[r2SCAN] Ni5Cu2Ga (I4/mmm): a = 3.583 Å, unit-cell edge length c = 13.71 Å
[HSE06] SnSiGe2 (Pmc21), neutral Ge-on-Si antisite (site 2 of 2), 32-atom cell, from the pure elements (remark: doubtful: it includes the strain energy of another functional's geometry): energy of formation = -0.12 eV
[SevenNet-0 (machine-learned potential)] Ta2Nb2CN3 (P-3m1): elastic stiffness c44 = 80.63 GPa, ν_VRH = 0.358
[r2SCAN] ZrRuAu2 (P4/mmm), neutral zirconium on the ruthenium site, 32-atom cell, from the pure elements: energy of formation = 0.84 eV